SrHN (001) (No. 63) (d_slab = 13.6 Å) was studied in HSE06 hybrid DFT, where its valence band maximum below the vacuum level equals 3.23 eV.

Within HISS, a neutral Sc vacancy defect (v(Sc)) in Sc2IrCu (No. 225) (32-atom host supercell) is found to have a density of electronic states g(E) within roughly 0.4 eV on either side of the Fermi level of 0.445 states/eV per atom.

Ca4PbTe5 (100) (No. 139) (d_slab = 9.0 Å) was studied in HSE06 hybrid DFT, where its calculated minimum vertical band gap equals 1.903 eV.

LiCdI3 (No. 12) was studied in r2SCAN+D3(BJ), where its reciprocal of the direction-averaged inverse hole effective mass equals 0.800 mₑ.

A neutral Si-on-Ga antisite (Si(Ga)) in BaCaGa2Si2 (No. 194) (36-atom supercell, elemental reference states) was studied in r2SCAN+SOC, where its formation energy E_f equals 0.43 eV.

Within HSE06 hybrid DFT, MgAgBi (001) (No. 129) (d_slab = 13.7 Å) is found to have a calculated energy band gap of 0.00 eV.

Mn2Fe2Co3Ni9 (Pmm2) was studied in PET-OMat-S (machine-learned potential), where its isotropic shear modulus μ (Hill approximation) equals 88.03 GPa, its Hill Young's modulus EH equals 225.0 GPa and its VRH Poisson's ratio equals 0.278.

Within HSE06+D3(BJ), AgAuAs2O4 (No. 6) is found to have a calculated energy band gap of 1.05 eV.